At the PBEsol level, AuInTe4 (space group C2/m) (under biaxial strain of +3% in the (001) plane) shows a cell parameter a of 13.28 Å, a cell length b of 4.347 Å, a length of lattice vector c of 7.309 Å, a D_calc of 7.972 g/cm3, a mean NN distance of 2.839 Å and a shortest In–neighbor distance in the first coordination shell of 2.948 Å.

According to r2SCAN, Hg3Zn3Se4Te2 (space group Cm) has a cell parameter a of 15.84 Å, a cell length b of 4.290 Å, a length of lattice vector c of 10.26 Å, a D_calc of 6.776 g/cm3, a mean NN distance of 2.550 Å and a conventional-cell β of 105.7 °.

At the HSE06 level, CdMg2S2Se (space group R3m) (at 4 GPa) shows a cell parameter a of 4.032 Å, a length of lattice vector c of 29.68 Å, a D_calc of 3.625 g/cm3, a mean NN distance of 2.449 Å, a shortest Mg–neighbor distance in the first coordination shell of 2.409 Å and a maximum distance from Mg to its first-shell neighbors of 2.522 Å.

At the r2SCAN level, MgGa2HfO6 (space group R3) shows a cell parameter a of 5.135 Å, a length of lattice vector c of 13.78 Å, a D_calc of 6.941 g/cm3, a mean NN distance of 1.948 Å and an average bond length from Ga to its 6 closest atoms of 2.021 Å.